DFT results

According to HSE06 on r2SCAN geometries, an O atom (bonded to 1 Ga and 2 Zn at 1.84 to 1.97 Å) in InGaZnO₄ with an amorphous structure (pristine structure from quench run 2) (remark: such values missed their lab check; a learned potential made the glass) has a nuclear quadrupole coupling constant C_Q of ¹⁷O of 6.11 MHz.